| crystal | space group | method | result |
|---|---|---|---|
| Sc-Mg-Ni-Ir compound ScMgNiIr | F-43m | r2SCAN meta-GGA | interband contribution to ε_2 at 0.5 eV 170; interband contribution to ε_2 at 0.75 eV 65; interband contribution to ε_2 at 1 eV 45; interband contribution to ε_2 at 1.25 eV 30; interband contribution to ε_2 at 1.5 eV 18; interband contribution to ε_2 at 2 eV 10 |
| Nd2Ni5B4 (neodymium nickel boride) | C2/m | r2SCAN meta-GGA | interband contribution to ε_2 at 3 eV 13; interband contribution to ε_2 at 5 eV 7.2 |
| SrRhBi | P21/m | r²SCAN+rVV10 | interband contribution to ε_2 at 3 eV 8.0; interband contribution to ε_2 at 5 eV 6.0 |
| Cr-Pt compound Cr3Pt | Pm-3n | r2SCAN meta-GGA | interband contribution to ε_2 at 3 eV 21; interband contribution to ε_2 at 5 eV 11 |
| Sc-Ni-Pd-Zn compound Sc4Ni2PdZn | R-3m | r2SCAN meta-GGA | interband contribution to ε_2 at 0.5 eV 48; interband contribution to ε_2 at 0.75 eV 21; interband contribution to ε_2 at 1 eV 11; interband contribution to ε_2 at 1.25 eV 7.7; interband contribution to ε_2 at 1.5 eV 6.8; interband contribution to ε_2 at 2 eV 8.4 |
| Sr-Pt-Cu-In compound SrPtCuIn5 | Imm2 | r2SCAN meta-GGA | interband contribution to ε_2 at 3 eV 11; interband contribution to ε_2 at 5 eV 4.8 |
| hexagonal Nb5Ge3 | - | r2SCAN meta-GGA | interband contribution to ε_2 at 3 eV 17; interband contribution to ε_2 at 5 eV 13 |
| Pd-Ag-Au compound PdAg5Au2 | Cm | r2SCAN meta-GGA | interband contribution to ε_2 at 0.5 eV 116; interband contribution to ε_2 at 0.75 eV 41; interband contribution to ε_2 at 1 eV 16; interband contribution to ε_2 at 1.25 eV 8.0; interband contribution to ε_2 at 1.5 eV 7.1; interband contribution to ε_2 at 2 eV 8.0 |
| BiSn4Te5 (bismuth tin telluride) | I4/m | r²SCAN+rVV10 | interband contribution to ε_2 at 3 eV 12; interband contribution to ε_2 at 5 eV 1.8 |
| NbV5Sb2 (niobium vanadium antimonide) | P-4m2 | r2SCAN meta-GGA | interband contribution to ε_2 at 3 eV 18; interband contribution to ε_2 at 5 eV 8.0 |
| Mg-Pd-Au-Sn compound Mg5PdAu2Sn2 | P4/mbm | r2SCAN meta-GGA | interband contribution to ε_2 at 0.5 eV 157; interband contribution to ε_2 at 0.75 eV 83; interband contribution to ε_2 at 1 eV 83; interband contribution to ε_2 at 1.25 eV 46; interband contribution to ε_2 at 1.5 eV 28; interband contribution to ε_2 at 2 eV 14 |
| La2Rh4GaSn3 | P-4m2 | r2SCAN meta-GGA | interband contribution to ε_2 at 0.5 eV 70; interband contribution to ε_2 at 0.75 eV 52; interband contribution to ε_2 at 1 eV 33; interband contribution to ε_2 at 1.25 eV 20; interband contribution to ε_2 at 1.5 eV 14; interband contribution to ε_2 at 2 eV 15 |
| Sc6C2S | P-31m | r2SCAN meta-GGA | interband contribution to ε_2 at 3 eV 7.4; interband contribution to ε_2 at 5 eV 5.7 |
| Ti-Rh-Pt compound Ti4RhPt3 | Pm | r2SCAN meta-GGA | interband contribution to ε_2 at 0.5 eV 35; interband contribution to ε_2 at 0.75 eV 27; interband contribution to ε_2 at 1 eV 27; interband contribution to ε_2 at 1.25 eV 28; interband contribution to ε_2 at 1.5 eV 33; interband contribution to ε_2 at 2 eV 23 |
| SrCuZn | C2/m | r2SCAN meta-GGA | interband contribution to ε_2 at 0.5 eV 88; interband contribution to ε_2 at 0.75 eV 58; interband contribution to ε_2 at 1 eV 32; interband contribution to ε_2 at 1.25 eV 22; interband contribution to ε_2 at 1.5 eV 17; interband contribution to ε_2 at 2 eV 11 |
| Pd-Ag-Zn compound PdAgZn3 | P2_1/m | r2SCAN meta-GGA | interband contribution to ε_2 at 0.5 eV 74; interband contribution to ε_2 at 0.75 eV 36; interband contribution to ε_2 at 1 eV 22; interband contribution to ε_2 at 1.25 eV 18; interband contribution to ε_2 at 1.5 eV 15; interband contribution to ε_2 at 2 eV 11 |